[HSE] luzonite-type In0.25Ga0.75P in P-43m, cubic, Vac(P) (remark: further charges may be stable): transition level above valence band (-1/-3) = 1.75 eV, transition level below conduction band (-1/-3) = 0.30 eV